First-principles data

Crystal  Symmetry  Functional  Remark  Result
MnBaAs  P4/nmm, tetragonal  vdW-DF-C09  -  mean density of states in a window of roughly ±0.2 eV centred on E_F 0.660 states/eV per atom; spin polarization near the Fermi level -39.48 %; highest spin magnetic moment among all atomic sites 2.045 μB
VCr2  I4/mmm  DFT-PBEsol  -  mean density of states in a window of roughly ±0.2 eV centred on E_F 0.495 states/eV per atom; average band velocity magnitude at E_F 5.653 10⁵ m/s
NiCoSe2  R-3m  DFT-r2SCAN  -  mean density of states in a window of roughly ±0.2 eV centred on E_F 0.653 states/eV per atom; average band velocity magnitude at E_F 2.259 10⁵ m/s; spin polarization near the Fermi level -64.56 %; highest spin magnetic moment among all atomic sites 0.782 μB
SrS4  P2/m, monoclinic  r²SCAN+rVV10  doubtful  mean density of states in a window of roughly ±0.2 eV centred on E_F 0.419 states/eV per atom